- amorphous oxide with a metal composition of In:Ga:Zn = 1:2:1, Ga atom (neighbours O at 1.82, 1.84, 1.86 and 1.89 Å; nearest metal Ga at 3.07 Å; 4.44 Å from the defect) at an O vacancy (charge +1; the missing O was bonded to 1 In and 2 Ga; nearest metals Ga at 1.7 Å, In at 1.8 Å, Ga at 2.8 Å, Zn at 3.3 Å and Ga at 3.4 Å): r²SCAN (remark: a learned potential made the glass; this form is never the stable one in HSE06) net s spin on the atom (in its PAW sphere) 0.002 electrons, net p spin on the atom (in its PAW sphere) 0.002 electrons, net d spin on the atom (in its PAW sphere) 0.001 electrons
- O vacancy at the 180° domain boundary on the (010) plane in polar Pca2₁ HfO<sub>2</sub>, tetragonal mode preserved across the wall, polar layers in registry, charge state +2, defect at (0.25, 0.25, 0.25) in the nonpolar parent cell, 4-fold coordinated O site, one defect per 53 Å² of wall, wall motion with O remaining inside its cation tetrahedron: r2SCAN+rVV10 (remark: not checked against measurements) barrier for the same area of wall without the defect 0.264 eV
- amorphous oxide with a metal composition of In:Ga:Zn = 1:1:2, O atom (bonded to 1 In, 2 Ga and 1 Zn; 3.45 Å from the defect) at interstitial H (charge +1; as a hydroxyl; nearest metals Ga at 2.5 Å, Zn at 2.6 Å, Zn at 2.6 Å, Ga at 2.7 Å and In at 2.7 Å): r²SCAN (remark: such values missed their lab check; a learned potential made the glass) quadrupole coupling C_Q of ¹⁷O 3.33 MHz, field-gradient asymmetry η 0.67
- aqueous conversion of [Si(C6H6O7)(OH)3]⁻ (trigonal bipyramidal, singlet, ligand bound by 1 alcohol O and 1 carboxyl O, protonated at carboxyl O ×2) to [Si(C6H5O7)(OH)2]⁻ (tetrahedral, singlet, ligand bound by 1 alcohol O and 1 carboxyl O, protonated at carboxyl O), balanced by liquid water; ligand, in any protonation state: citrate: PBE0-D3(BJ)/SMD//B3LYP-D4 with no outer waters (remark: not checked against measurements) standard Gibbs energy change at 25 °C -0.8 kJ/mol
- Co in #194, random substitution of cobalt by phosphorus, concentration of 6.2 per 100 lattice sites, magnetic moments initialized parallel: PBEsol rough share of the projected density of states at the Fermi level (on Co) 99 %, rough share of the projected density of states at the Fermi level (on P) 1 %
- an isolated pair of neutral N and Al atoms, lowest electronic state found, relative to the separate atoms: scalar-relativistic MP2 (remark: not checked against measurements) interaction energy (0.3 Å apart) 980.6 eV, interaction energy (0.35 Å apart) 680.0 eV, interaction energy (0.4 Å apart) 480.4 eV, interaction energy (0.45 Å apart) 345.9 eV, interaction energy (0.5 Å apart) 253.9 eV, interaction energy (0.6 Å apart) 145.0 eV
- oxygen vacancy near the Al<sub>2</sub>O<sub>3</sub>/Al<sub>0.25</sub>Ga<sub>0.75</sub>N(0001) interface, amorphous Al<sub>2</sub>O<sub>3</sub> on Al<sub>0.25</sub>Ga<sub>0.75</sub>N(000-1) (N face), interface no. 2, 1.7 Å from the interface into the Al<sub>2</sub>O<sub>3</sub>, site with 3 Al nearest neighbours: r²SCAN (remark: one site in one model; the defect moves or rebonds away from this site; a lower structure may be missing; the same calculation in HSE06 missed its lab check) effective correlation energy U (charge +1) -0.83 eV
- aqueous protolytic equilibrium [Ni(C<sub>6</sub>H<sub>5</sub>N<sub>3</sub>)(H<sub>2</sub>O)<sub>5</sub>]²⁺ ⇄ [Ni(C<sub>6</sub>H<sub>4</sub>N<sub>3</sub>)(H<sub>2</sub>O)<sub>5</sub>]⁺ + H⁺, ligand, in any protonation state: benzotriazole: ωB97M-V/SMD//B3LYP-D4 with 12 explicit outer waters (remark: this method missed its lab check; the method's mean absolute error on like measurements is 1.6 log units) pKa at 25 °C 3.1, standard Gibbs energy of reaction at 25 °C 17.5 kJ/mol
- isolated neutral Br–Pb atom pair, lab energies for Br on stationary Pb, classical scattering off the repulsive wall of the lowest electronic state found: scalar-relativistic r2SCAN (remark: not checked against measurements) nuclear stopping cross section (at 139 eV) 299 eV Å², nuclear stopping cross section (at 416 eV) 573 eV Å², nuclear stopping cross section (at 1386 eV) 1090 eV Å², nuclear stopping cross section (at 4157 eV) 1780 eV Å²
- otherwise H-covered Ge(110), band of the Si-H stretch of SiH bonded to two Cl and Ge (one mode per cell) at the reacting site after the step SiH2Cl2(g) → SiHCl2* + H* (at two bonded surface atoms (bare Ge and bare Ge)), 1.4 nm² cell: PBEsol (remark: the product may have lower forms) harmonic wavenumber 2151 cm-1
- the gas-phase ion-pair formation e⁻ + c-C5H10 → C5H9⁺ (SMILES [CH]1CCCC1) + H⁻ + e⁻, parent molecule: cyclopentane: CCSD(T)//ωB97X-D3(BJ) (remark: not checked against measurements) thermochemical threshold energy at 0 K 10.54 eV
- TeEt2 adsorbed on α-cristobalite SiO2(101) with 4.9 single silanols per nm², 0.61 intact molecules per nm²: r2SCAN+rVV10 (remark: this method missed its lab check) adsorption energy (negative if bound) -0.73 eV
- amorphous InGaZnO4 of low density (5.24 g/cm³), In atom (with a share of the trapped electrons; neighbours O at 2.12, 2.15 and 2.23 Å; nearest metal Ga at 2.72 Å; 3.9 Å from the defect) at an O vacancy holding one H (charge -1; as H on metal; the missing O was bonded to 2 In and 1 Ga; nearest metals Ga at 1.8 Å, In at 2.2 Å, In at 2.5 Å, Ga at 3.2 Å and In at 3.5 Å): HSE06 on r2SCAN geometries (remark: such values missed their lab check, which had only other elements; a learned potential made the glass; metals trap two of the electrons, and in HSE06 such forms are almost never as stable as charge +1; includes a lasting rearrangement of the glass) quadrupole coupling C_Q of ¹¹⁵In -328 MHz, field-gradient asymmetry η 0.71
- LaAuSn in #186, geometry optimized at the r²SCAN level: r²SCAN (remark: its Fermi surface is small, so slight doping could change this greatly) product ρλ of resistivity and mean free path (constant mean free path, along a) 228 ×10⁻¹⁶ Ω m², product ρλ of resistivity and mean free path (constant mean free path, along c) 428 ×10⁻¹⁶ Ω m², product ρλ of resistivity and mean free path (constant mean free path, from the conductivity's mean over directions) 270 ×10⁻¹⁶ Ω m²
- clean TiN(100), reaction [C6H4N3]* + Ru(EtCp)2 → EtCp* + [C6H4N3]Ru(EtCp)* (Ru(EtCp)2 = bis(ethylcyclopentadienyl)ruthenium) at a full inhibitor layer of benzotriazole (bound by benzotriazole → C6H4N3* + ½ H2; 5.0 per nm²), less one molecule per cell,, 1.78 nm² surface unit cell: r2SCAN+rVV10 (remark: not checked against measurements; from a constrained structure, not a true saddle) transition-state energy (relative to the separated reactants) 8.70 eV, activation barrier (from the adsorbed state) 9.38 eV
- COS adsorbed on a β-Si<sub>3</sub>N<sub>4</sub>(0001) surface terminated with 6.0 NH<sub>2</sub> nm⁻² and 6.0 NH nm⁻², 0.67 intact molecules per nm²: ωB97M-V//r2SCAN+rVV10 (remark: not checked against measurements) adsorption energy (negative if bound) -0.28 eV
- gaseous B(SiH3), name: (silyl)boron: binary-encounter-Bethe (BEB) theory on Hartree-Fock orbitals with an ωB97M-V threshold (remark: not checked against measurements; a structure keeps a stray imaginary mode) total electron-impact ionization cross section at 10 eV 0.413 Å², total electron-impact ionization cross section at 12 eV 0.919 Å², total electron-impact ionization cross section at 15 eV 1.79 Å², total electron-impact ionization cross section at 20 eV 3.55 Å², total electron-impact ionization cross section at 30 eV 5.75 Å², total electron-impact ionization cross section at 50 eV 6.99 Å²
- alpha-As<sub>2</sub>Se<sub>3</sub>, Si<sub>As</sub> defect, 4e position, CN = 3 (Se), average neighbour distance 2.42 Å: HSE06 distance from the Si atom to its nearest neighbour, Se (charge +1) 2.26 Å, displacement of the Si atom from the lattice site (charge +1) 0.57 Å, distance from the Si atom to its nearest neighbour, Se (charge -1) 2.39 Å, displacement of the Si atom from the lattice site (charge -1) 0.08 Å
- AlN (amorphous), reaction Al-N + HF → Al-F + H-N of one molecule with one Al-N bond, one representative scissile bond (1.9 Å), attacked Al centre bound to 4 N, leaving-group N bound to 4 Al at 112°, 116° and 121° to the scissile bond: PBE0-D3(BJ) on r2SCAN+rVV10 geometries (remark: a learned potential made the glass; the molecule falls apart with no barrier; the attacked bond doesn't fully break) calculated gap of the cell at Γ (in the product) 4.53 eV
- B<sub>2</sub>H<sub>6</sub>(ads) on clean W(110), coverage 0.88 per nm², reacted: split into BH3 (on W), BH2 (on W) and H (on W), 3 B-H bonds opened: rev-vdW-DF2 (remark: the same calculation in r2SCAN+rVV10 missed its lab check; other products may be lower) reactive adsorption energy from the gas (negative if exothermic) -3.54 eV
- amorphous In-Ga oxide (In:Ga = 3:1), In atom (bonded to 5 O; 3.85 Å from the defect) at an O vacancy (charge +2; the missing O was bonded to 2 In and 1 Ga; nearest metals In at 2.1 Å, Ga at 2.4 Å, In at 2.8 Å, In at 3.1 Å and In at 3.5 Å): LAK on r2SCAN geometries (remark: such values missed their lab check, which had only other elements; a learned potential made the glass; includes a lasting rearrangement of the glass) quadrupole coupling C_Q of ¹¹⁵In 232 MHz
- Ru(CH2C(CH)CH2)(CO)3 adsorbed on Ru(0001) precovered with 12.6 O per nm², 1.59 nm² surface supercell: rev-vdW-DF2 shortest bond from adsorbate Ru to surface Ru 2.70 Å, shortest bond from adsorbate C to surface Ru 2.08 Å, longest Ru-C bond length within the adsorbate 2.21 Å, longest C-C bond length within the adsorbate 1.47 Å, C-O bond length within the adsorbate 1.15 Å
- electron-impact dissociative attachment of InF<sub>2</sub>Cl gas forming InF<sub>2</sub> and Cl⁻: r2SCAN-D4//ωB97X-D3(BJ) (remark: not checked against measurements) thermochemical threshold energy at 0 K -0.04 eV
- ferroelectric LiTaO<sub>3</sub>, In<sub>Ta</sub> defect, dopant-favourable growth limit, (Δμ_In, Δμ_Ta) = (-2.98, -8.51) eV with respect to the elements: r2SCAN with HSE06 band edges (remark: not checked against measurements) formation energy with Fermi level at valence band top (charge +2) 1.85 eV, formation energy with Fermi level at valence band top (charge +1) 3.16 eV, formation energy with Fermi level at valence band top (charge 0) 4.59 eV, formation energy with Fermi level at valence band top (charge -2) 6.35 eV, formation energy with Fermi level in mid gap 0.92 eV